Compound	Symmetry	Case	Method	Remark	Binding energy of interstitial nitrogen to the vacancy excluding ZPE (positive for attraction) [eV]	ZPE-corrected binding energy E_b between interstitial N and the vacancy (RPBE ZPE, positive when binding is favourable) [eV]
Co (cobalt)	P63/mmc	N bound to a monovacancy, FM, N coordinated by 5 Co	PBEsol on rescaled RPBE geometries	not checked against measurements	0.54	0.55